Compound  Symmetry  Theory  net magnetization [μB/atom]
Ti3O  P6/mmm  DFT (PBEsol)  0.00
ZrGeP  P4/nmm  r2SCAN meta-GGA  0.00
C3O3N3Cl3  C2  r2SCAN+D4  0.00
Mo2MnRu4Sn  P4/mmm  r2SCAN meta-GGA  0.64
KMgTlSb2  I-4m2  HSEsol  0.00
YOs2C2  P-3m1  r2SCAN meta-GGA  0.00
Mn3Ni4As3  I-4m2  r2SCAN meta-GGA  1.22
EuScO3  R-3  r2SCAN meta-GGA  1.20
Mg2(PO4)(OH)  P-1  DFT (PBE)  0.00
Eu2PH2  P-3m1  r2SCAN meta-GGA  0.00
Hf4ZrTi  P-6m2  DFT (PBE)  0.00
GaBN2  Pna2_1  DFT (PBE)  0.00